First-principles data

Within RPBE on rescaled r2SCAN geometries, a single O atom inserted into amorphous Ru50Ti50 (averaged over cells, most stable site half occupied in equilibrium with ideal triplet O2 gas) (remark: not checked against measurements; a learned potential made the glass) is found to have a common logarithm of the gas pressure p (bar) at 25 °C of -115.1, a common logarithm of the gas pressure p (bar) at 100 °C of -90.1 and a common logarithm of the gas pressure p (bar) at 400 °C of -45.8.
A P–Al defect pair (P(Si)–Al(Si)) in zircon (O4SiZr) (charge +1, spin 1/2, about Cs symmetry, nucleus: Zr with 8 O at 2.12 to 2.34 Å, 2.34 Å from the atom with the most spin) was studied in HSE06 (remark: the isotropic part lacks core polarization), where its axial hyperfine parameter b of ⁹¹Zr (defined by A∥ = a + 2b) equals 0.36 MHz.
Within r²SCAN, a C dangling bond with three Si neighbors and an added H atom near the polar 4H-SiC/SiO2 interface in model 4 (0.9 Å into the 4H-SiC from its (000-1) carbon-face interface with SiO2 (interface 2)) (remark: one site in one model; this method missed its lab check) is found to have a C–H interatomic distance, q = 0 of 1.095 angstrom, a harmonic C–H stretching wavenumber in charge state 0 of 3049 1/cm, an anharmonically corrected C-H stretching frequency, q = 0 of 2931 1/cm, a harmonic C-D stretching-mode wavenumber in the 0 charge state of 2239 1/cm and an anharmonic C-D stretching frequency, charge state 0 of 2174 1/cm.
Within rev-vdW-DF2, the reaction CH3CH2I* → CH3CHI* + H* on Rh(111) precovered with 5.0 I per nm² (1.01 nm² cell) (remark: this method missed its lab check on clean surfaces' barriers; the clean surface's value is doubtful) is found to have a difference in gas-referenced transition-state energy between the covered and clean surfaces (covered − clean) of 1.44 eV.
An N atom (in C6H17HfN3; bonded to 2 C and Hf, and to Hf of the surface; N-C 1.48 Å, N-Hf 2.18 Å, N-surface Hf 2.39 Å) of the adsorbed product of the step O-Hf(NMe2)3* + O → O-Hf(NMe2)2(NMeCH2)* + OH (earlier: Hf(NMe2)4 binds at O-H and loses NMe2 as HNMe2) on hydroxylated monoclinic HfO2(-111), with 2.3 terminal OH and 2.3 bridging OH per nm² (coverage 0.76 per nm²) was studied in r2SCAN on r2SCAN+rVV10 geometries (remark: the product may have lower forms), where its N Bader charge (ground state) equals -1.30 e, its Bader charge on N in the core-hole state, including the charge of the hole equals -1.22 e and its extra electrons in the adsorbate's Bader volumes with the core hole relative to the ground state (overestimate of charge transfer) equals 0.21.
Within HSE06 band edges on the r2SCAN+rVV10 line-up, a shorted capacitor of polar (Pca21) Hf0.5Zr0.5O2 (001) between Mo(110) electrodes (8 cation planes thick, ordered alloy, bcc Mo strained to fit the film, abrupt single-domain model, polarization counted from cubic fluorite, with Mg in place of all the outermost cations and 1 O removed for each outermost cation at its top interface, polarized away from the top interface) (remark: this method missed its lab check; the film became distorted at an interface) is found to have an electron barrier height for polarization directed away from the interface of 2.91 eV, an n-type SBH (polarization into the interface) of 1.81 eV, a p-type SBH (polarization away from the interface) of 2.86 eV and an EF − EV at the interface that the polarisation points towards of 3.96 eV.
A Zn atom (bonded to 4 O; to 3 O without the defect; 3.71 Å from the defect) at interstitial H (charge -1; as H on metal; nearest metals Zn at 1.7 Å, Zn at 1.7 Å, Zn at 1.7 Å, Zn at 3.3 Å and Zn at 3.4 Å) in amorphous In-Zn oxide (In:Zn = 1:5) was studied in r²SCAN (remark: such values missed their lab check; a learned potential made the glass; usually not the lowest form at this charge), where its ⁶⁷Zn NQCC (C_Q) equals 26.2 MHz and its asymmetry parameter η of the electric field gradient tensor equals 0.21.
gaseous Zr(NMe2)3(O2CH) (name: tris(dimethylamido)(formato)zirconium) was studied in ωB97M-V without VV10//ωB97X-D3(BJ), where its electric dipole moment equals 0.63 D.
An O atom (bonded to 1 In and 2 Ga; 3.64 Å from the defect) at an O vacancy (charge 0; the missing O was bonded to 2 In and 2 Ga; nearest metals In at 1.8 Å, Ga at 2.1 Å, Ga at 2.1 Å, In at 2.6 Å and Ga at 3.3 Å) in amorphous In-Ga-O with In:Ga = 1:2 was studied in HSE06 on r2SCAN geometries (remark: such values missed their lab check; a learned potential made the glass), where its nuclear quadrupole coupling constant C_Q of ¹⁷O equals 7.02 MHz.
Within TASK, Al-site Si near the a-Al2O3/a-SiO2 interface (distance to interface 2 = 1.7 Å, in a-Al2O3, O coordination number 4) (remark: one site in one model; shallow levels aren't counted; includes a wider rearrangement of the stack) is found to have an equilibrium charge state for EF = E_VBM of a-Al2O3 of 1 e and a stable charge q with the Fermi energy at the amorphous Al2O3 conduction-band edge of -1 e.
Within HSE06 on r2SCAN geometries, a Zn atom (bonded to 4 O at 1.88 to 2.04 Å) in amorphous In-Zn-O with In:Zn = 1:3 (melt-quench model no. 6, without defects) (remark: such values missed their lab check; a learned potential made the glass) is found to have a ⁶⁷Zn NQCC (C_Q) of 17.1 MHz.
An O atom (bonded to 2 In, 1 Ga and 1 Zn; 3.33 Å from the defect) at interstitial H (charge -1; as H on metal; nearest metals In at 1.8 Å, Ga at 2.5 Å, Zn at 2.7 Å, In at 3.0 Å and Ga at 3.1 Å) in amorphous In-Ga-Zn oxide (In:Ga:Zn = 3:2:1) was studied in LAK on r2SCAN geometries (remark: such values missed their lab check; a learned potential made the glass; usually not the lowest form at this charge), where its nuclear quadrupole coupling constant C_Q of ¹⁷O equals 2.94 MHz.